Calculated properties

| crystal | space group | method | antiferromagnetic ordering temperature [K] | mean-field ordering temperature [K] | paramagnetic Curie temperature θ<sub>p</sub> [K] | magnon bandwidth [meV] | highest magnon speed [km s⁻¹] | lowest spin-wave speed c<sub>min</sub> [km s⁻¹] | experiment |
|---|---|---|---|---|---|---|---|---|---|
| MnIn<sub>2</sub>SeS<sub>3</sub> | No. 1 | r2SCAN+rVV10 | 16 | 27 | -42 | 3.6 | 2.8 | 0.47 | MnIn2SeS3 (spinel, Fd-3m): Curie-Weiss temperature = -108 K (magnetic susceptibility) |